Crystal; Symmetry; Case; Theory; ³³S nuclear quadrupole coupling constant [MHz]; Asymmetry parameter η; N↑ − N↓ in the atom's Voronoi cell [electrons]; s-orbital spin population in the atom's PAW sphere [electrons]; l = 1 component of the spin population in the atom's PAW sphere [electrons]
wurtzite ZnO; P63mc; N on O's site next to S on O's site, charge 0, spin 1/2, about Cs symmetry, nucleus: S with 4 Zn at 2.25 to 2.29 Å, part of the defect, 3.15 Å from the atom with the most spin; DFT-HSE06; -6.82; 0.17; 0.108; 0.006; 0.075